Computed values

CaMg2CdTeSe3 (space group Immm) | hybrid DFT (HSE06) (remark: doubtful: the cell and its end members may not have kept one structure) | mixing energy relative to CaMg2CdSe4 and CaMg2CdTe4 in the I4/mmm structure 37.40 meV per atom